{"compound": "Hf3 Ir2 Si3", "space_group": "Cmcm", "method": "r²SCAN", "heat of formation [eV per atom]": -1.04}